First-principles data

DFT (r2SCAN) gives intermetallic Zr2IrCu in #11 an iridium electric field gradient (Vzz) of 28.2 ×10²¹ V/m², an EFG asymmetry parameter η at the Ir site of 0.48, an Ir NQCC (absolute value) of 556 MHz and a highest zero-field quadrupole resonance frequency of the Ir nuclei of 288 MHz.
r2SCAN+rVV10 predicts that CdSnSbP in #9 has an rms vibrational amplitude of Sb in the a direction at 298 K of 0.110 Å, a square root of the b-axis mean-square displacement of Sb at 298 K of 0.109 Å, a u_rms of Sb along c at 298 K of 0.121 Å, an rms vibrational amplitude of P in the a direction at 298 K of 0.109 Å, a square root of the b-axis mean-square displacement of P at 298 K of 0.109 Å and a u_rms of P along c at 298 K of 0.104 Å.